First-principles data

Within PET-OMat, by classical dynamics, LiCrSiO4 (space group P4122) (element: Li, temperature: 1000, vacancies: 4) is found to have a log₁₀ σ_Li (ionic, 1000 K, 4% of Li sites vacant, universal-potential MD, value or upper limit) of -0.68 S/cm and an activation energy of lithium self-diffusion with 4% vacancies on the lithium sublattice from molecular dynamics with a universal machine-learning interatomic potential of 0.21 eV.